Simulation summary

When a crystalline HfW electrode on Al<sub>2</sub>O<sub>3</sub> is calculated with r2SCAN (remark: a learned potential made the glass), the vacuum work function of the separated metal slab is 4.148 eV and the unrelaxed W<sub>sep</sub> is 3.620 J/m^2. We ran r2SCAN on largely disordered AuCa on amorphous Al2O3 with 2 O/nm² between them (remark: a learned potential made the glass) and found that its vacuum work function of the separated metal slab is 2.898 eV and its unrelaxed W<sub>sep</sub> is 2.759 J/m^2.